Computed values

F-covered amorphous HfO2 (6.7 F atoms/nm²), ligand transfer F* + BCl3 → Cl* + BFCl2, which hands Cl to a top Hf atom (originally bonded to 5 F and 1 O), 1.19 nm² slab cell / transition-state theory on ωB97M-V//r2SCAN+rVV10 (remark: r2SCAN+rVV10 missed its lab check on barriers; a higher saddle may lie on the way; a lower path may exist; much of the barrier may be the way back from a partly reacted state; one patch of a glass that a learned potential made; the barrier may be largely the molecule's release from another site; the surface is metastable, as it has a lower form) / log10 of the rate of crossing the barrier in s⁻¹ (from the gas at 1 Torr, per free site, 250 °C): 2.4 / log10 of the rate of crossing the barrier in s⁻¹ (from the gas at 1 Torr, per free site, 350 °C): 2.3 / log10 of the rate constant of crossing the barrier in s⁻¹ (from the adsorbed state, 150 °C): -0.3 / log10 of the rate constant of crossing the barrier in s⁻¹ (from the adsorbed state, 250 °C): 2.5 / log10 of the rate constant of crossing the barrier in s⁻¹ (from the adsorbed state, 350 °C): 4.3
Ru_W in W(110) (site depth 4.4 Å) / rev-vdW-DF2 / height of Ru above the clean surface's top atoms: -4.42 Å / displacement of Ru from the lattice site: 0.00 Å / distance from Ru to the nearest W: 2.76 Å / Bader charge of Ru: -0.65 e / largest displacement of a host atom: 0.04 Å
reactant complex of the gas-phase reaction Ru(cyclo[CHCHCHCHN])(EtCp) + SiF(OSiH3)3 → Ru(EtCp)F + Si(OSiH3)3(cyclo[NCHCHCHCH]), singlet; second reactant: a molecular model of a fluoride; surface modeled: silica / ωB97X-D3(BJ) / Si-N distance (bond that the reaction forms): 2.01 Å / Si-N Mayer bond order (bond that the reaction forms): 0.63
the gas-phase reaction W(CO)5(N2) → W(CO)4(N2) + CO / ωB97M(2)//PBE0-D3(BJ) (remark: this method missed its lab check) / bond dissociation enthalpy at 298 K: 190.3 kJ/mol
gas-phase ligand exchange via proton transfer Al(CH3)3 + CH3CH(CH3)OH → Al(CH3CH(CH3)O)(CH3)2 + CH4 / transition-state theory with Eckart tunneling on CCSD(T)//ωB97X-D3(BJ) (remark: the same calculation in ωB97M-V missed its lab check on rates; overstated, as the saddle lies below the reactants) / log10 of the rate constant in cm³ molecule⁻¹ s⁻¹ (100 °C, high-pressure limit): -12.6 / log10 of the rate constant in cm³ molecule⁻¹ s⁻¹ (200 °C, high-pressure limit): -13.1 / log10 of the rate constant in cm³ molecule⁻¹ s⁻¹ (300 °C, high-pressure limit): -13.4 / log10 of the rate constant in cm³ molecule⁻¹ s⁻¹ (400 °C, high-pressure limit): -13.6
the gas-phase ligand exchange PtCl2(CO)2 + AlH(CH3)2 → PtHCl(CO)2 + Al(CH3)2Cl / r2SCAN-D4//ωB97X-D3(BJ) (remark: not checked against measurements) / reaction enthalpy at 298 K: -145.9 kJ/mol
HgPd (No. 198) / DFT-r2SCAN / lattice constant a: 5.253 Å; vs observed: a = 5.22 Å (FeSi type (B20))
the gas-phase dissociative ionization e⁻ + CuClBr → CuBr⁺ + Cl + 2 e⁻ / PBE0-D3(BJ)//ωB97X-D3(BJ) (remark: not checked against measurements; the double hybrid and the other functionals disagree) / thermochemical threshold energy at 0 K: 12.22 eV
substitutional N at the Ti site 1.3 Å below the Al-terminated γ-TiAl(110) surface, Miller indices refer to the four-atom cell, N relaxes away from the lattice site / rev-vdW-DF2 (remark: this method missed its lab check on pure metals) / substitution energy (N taken from gaseous NH3 minus 3/2 H2, Ti returned to solid Ti): 0.50 eV / segregation energy (from the like site 4.2 Å deep, negative if this site is favored): 0.15 eV
free pair of neutral boron and scandium atoms, lowest electronic state found, interaction energy divided by the bare nuclear Coulomb repulsion / scalar-relativistic r2SCAN (remark: not checked against measurements) / screening function (1.4 Å apart): 0.00174 / screening function (1.5 Å apart): 0.000524 / screening function (1.6 Å apart): -0.000367 / screening function (1.8 Å apart): -0.00228
clean m-ZrO2(-111), Al atom (in AlCl2; bonded to 2 Cl, and to 2 O of the surface) of reacted AlCl3 (split into AlCl2 (on O and Zr) and Cl (on Zr)), surface concentration Γ = 0.75 nm⁻² / r2SCAN+rVV10 (remark: other products may be lower) / shortest bond length Al-Cl: 2.09 Å / longest bond length Al-Cl: 2.24 Å / shortest bond length Al-O (to the surface): 1.77 Å / longest bond length Al-O (to the surface): 1.79 Å / height above the adsorbate-free surface's top heavy atom: 1.1 Å
GeSi3 (P-4m2), S on Ge's site, an ordered alloy / r2SCAN with HSE06 band edges (remark: such peaks were too low in GaN; this method missed its lab check on levels) / emission peak if radiative (electron capture at charge +2): 0.50 eV
GaAl7N8 (Cm), Zn on Ga's site, an ordered alloy / DFT-r2SCAN / distance from the Zn atom to its nearest neighbour, N (charge 0): 1.97 Å / displacement of the Zn atom from the lattice site (charge 0): 0.09 Å / distance from the Zn atom to its nearest neighbour, N (charge -1): 2.02 Å / displacement of the Zn atom from the lattice site (charge -1): 0.02 Å
HCHO(ads) → CH2(ads) + O(ads) on the Ru(10-15) surface / optB88-vdW//rev-vdW-DF2 (remark: not checked against measurements) / reaction energy (each species adsorbed separately): -0.84 eV
e + NiCl2(OH2) → H2O + NiCl2+ + 2e (dissociative ionization, gas phase) / CCSD(T)//ωB97X-D3(BJ) (remark: not checked against measurements; a ground state's spin is unsure) / thermochemical threshold energy at 0 K: 12.35 eV
amorphous SiO2 with 4.1 OH per nm², etch step (*O)2SiF2 + FNO(g) → (*O)SiF3 + *ONO (FNO breaking the Si-O back bond; once the site has reacted with 1 HF), at the Si that starts bonded to F at 1.57, F at 1.58, O at 1.60 and O at 1.61 Å, whose 1.61 Å bond breaks, 1.45 nm² cell / HSE06-D3(BJ)//r2SCAN+rVV10 with a ωB97M-V cluster correction (remark: r2SCAN+rVV10 missed its lab check on barriers; a lower path may exist; one patch of a glass that a learned potential made; one site of one small amorphous model; the surface is metastable, as it has a lower form) / activation barrier (from the adsorbed state): 0.48 eV / transition-state energy (relative to the separated reactants): 0.05 eV / reverse barrier: 0.40 eV
amorphous Al2O3 with 7.2 OH per nm², surface O atom (bonded to H and 2 Al; donating an H bond to O; 2.5 Å below the adsorbate-free surface's top heavy atom) beside intact adsorbed Hf(OMe)4, coverage 0.90 per nm² / PBEsol ΔSCF on r2SCAN+rVV10 geometries (remark: its lab check passed, but had no case like this; one small patch, and a learned potential made the glass; the surface is metastable, as it has a lower form; partly dissociated, with a bond stretched by over 18%; a bond of the surface opens) / core-level O 1s binding energy (from the vacuum level of the adsorbate-free surface, calibrated to one measured line): 537.55 eV / core-level O 1s binding-energy shift (relative to the substrate's own line): 1.51 eV
an isolated pair of neutral Cs and Ta atoms, lowest electronic state found, head-on collision, by centre-of-mass energy / scalar-relativistic Hartree-Fock (remark: not checked against measurements) / distance of closest approach (at 300 eV): 1.021 Å / distance of closest approach (at 1000 eV): 0.756 Å / distance of closest approach (at 3000 eV): 0.556 Å
amorphous oxide with a metal composition of In:Ga:Zn = 1:2:1, O atom (neighbours Ga at 1.87 Å (which has 5 O), Ga at 1.88 Å (5 O), Zn at 2.01 Å (5 O)), sample 1, generated by quenching, no defect introduced, smeared by 1 eV, energy axis anchored to the peak position measured for ZnO / LAK with a full core hole on r2SCAN geometries (remark: such values missed their lab check; a learned potential made the glass) / peak energy of the O K-edge absorption (5th of 5 peaks): 545.5 eV
amorphous indium gallium oxide with an atomic In:Ga ratio of 1:2, Ga atom (bonded to 4 O; to 5 O without the defect; 2.62 Å from the defect) at interstitial H (charge -1; as a hydroxyl; nearest metals Ga at 2.3 Å, Ga at 2.6 Å, Ga at 2.7 Å, In at 2.8 Å and Ga at 3.1 Å) / LAK on r2SCAN geometries (remark: such values missed their lab check; a learned potential made the glass; metals trap two of the electrons, and in HSE06 such forms are almost never as stable as charge +1; includes a lasting rearrangement of the glass) / quadrupole coupling C_Q of ⁷¹Ga: 33.8 MHz
SiO2 on the polar faces of 4H-SiC, O atom (bonded to 2 Si at 1.60 to 1.64 Å with an angle of 143°; 3.0 Å from the defect's centre; 1.7 Å into the amorphous SiO2 from the interface at the C face (000-1) of 4H-SiC) at interstitial H (charge +1; at the interface at the C face (000-1) of 4H-SiC) in a stack / PBEsol ΔSCF on HSE06 geometries (remark: atoms' shifts narrowly missed their lab check; one small model of the interface) / core-level O 1s binding-energy shift (relative to the mean line inside the amorphous SiO2 without the defect): 0.40 eV / initial-state part of the O 1s shift (relative to the mean line inside the amorphous SiO2 without the defect): 1.00 eV / final-state (screening) part of the O 1s shift (relative to the mean line inside the amorphous SiO2 without the defect): -0.60 eV
Al(CH3)2Cp adsorbed on Al/Rh-terminated RhAl(110) / rev-vdW-DF2 / shortest bond from adsorbate Al to surface Rh: 2.50 Å / shortest bond from adsorbate Al to surface Al: 2.62 Å / shortest bond from adsorbate C to surface Rh: 2.25 Å / shortest bond from adsorbate C to surface Al: 2.31 Å / longest Al-C bond length within the adsorbate: 2.25 Å / longest C-C bond length within the adsorbate: 1.51 Å
P42/nmc-phase ZrO2 with 3.12% Al and 3.12% Gd cation substitution, compensated by vacancies on 1.56% of the O sites, zero stress, one Zr30AlGdO63 special quasirandom structure (SQS) / r2SCAN+rVV10 (remark: not checked against measurements) / mean optical permittivity: 5.00
gas-phase dissociative ionization e⁻ + InMe(OSiMe3) → InMe + OSiMe3⁺ (rearranged) + 2 e⁻ / r2SCAN-D4//ωB97X-D3(BJ) (remark: not checked against measurements) / thermochemical threshold energy at 0 K: 8.86 eV
reaction CF3C(O)2CHC(CF3)O* → hfac* + O* on Rh(111), hfac: hexafluoroacetylacetonate / harmonic transition-state theory on RPBE//rev-vdW-DF2 / log10 of the forward rate constant in s⁻¹ (200 °C): 9.0 / log10 of the forward rate constant in s⁻¹ (300 °C): 9.6 / log10 of the forward rate constant in s⁻¹ (400 °C): 10.1 / log10 of the backward rate constant in s⁻¹ (300 °C, per site at unit coverages): 3.5
Mo/o-Hf0.5Zr0.5O2/Mo stack in short circuit ((001)-oriented Pca2_1 film, (110)-oriented metal), t = 8 cation layers, ordered alloy, bcc Mo strained to film, monodomain, abrupt interfaces, P = 0 for cubic fluorite, +1/6 O per outermost cation at top interface, P up (toward top) / r2SCAN+rVV10 (remark: not checked against measurements; includes any change in the interface's reconstruction) / energy change from the stoichiometric interface (relative to O2 at 0 K, uncorrected): -4.57 eV per O added
a-InGaZnO4 at a low density of 4.75 g/cm³, O atom (bonded to 2 Ga and 2 Zn; 3.71 Å from the defect) at interstitial H (charge -1; as a hydroxyl; nearest metals Ga at 2.4 Å, In at 2.5 Å, In at 2.6 Å, In at 2.8 Å and Ga at 3.0 Å) / DFT-r2SCAN (remark: such values missed their lab check; a learned potential made the glass; it may ionize in a larger cell; metals trap two of the electrons, and in HSE06 such forms are almost never as stable as charge +1) / quadrupole coupling C_Q of ¹⁷O: -2.89 MHz / field-gradient asymmetry η: 0.45
gaseous LuF2⁺, singlet, cation of: lutetium difluoride / ωB97X-D3(BJ) / Lu-F distance (center to ligand): 1.885 Å / F-Lu-F angle: 112 degrees
the reaction CHOH* → CH* + OH* on Al-terminated θ-CuAl2(001) / harmonic transition-state theory on r2SCAN+rVV10//rev-vdW-DF2 (remark: the same calculation in rev-vdW-DF2 missed its lab check on barriers) / log10 of the forward rate constant in s⁻¹ (200 °C): 9.2 / log10 of the forward rate constant in s⁻¹ (300 °C): 10.0 / log10 of the forward rate constant in s⁻¹ (400 °C): 10.5 / log10 of the backward rate constant in s⁻¹ (300 °C, per site at unit coverages): -6.6
Si0.5Ge0.5(100)-(2×1), with one H on each dimer atom, etch step (*Ge)2(*GeH)SiH + HF(g) → (*Ge)(*GeH)SiHF + *GeH (HF breaking the Si-Ge back bond), at the Si that starts bonded to H at 1.49, Ge at 2.38, Ge at 2.39 and Ge at 2.45 Å, whose 2.39 Å bond breaks, 1.22 nm² cell / rev-vdW-DF2//r2SCAN+rVV10 (remark: not checked against measurements; one random arrangement of the alloy) / adsorption energy before reaction (negative if bound): -0.21 eV / reaction energy (from the separated reactants to the product): -0.41 eV
gas-phase dissociative electron attachment e⁻ + PMe2(NEt2) → PMe(NEt2)⁻ + CH3 / r2SCAN-D4//ωB97X-D3(BJ) (remark: not checked against measurements) / thermochemical threshold energy at 0 K: 2.20 eV
V_O near the a-ZrO2/a-Al2O3 interface, 5.7 Å from interface 1 on the amorphous ZrO2 side, bonded to 3 Zr atoms, EF at the valence-band top of amorphous ZrO2, relative to molecular O2 / HISS (remark: one site in one model; not checked against measurements) / formation energy (charge +1): 1.09 eV / formation energy (charge 0): 6.24 eV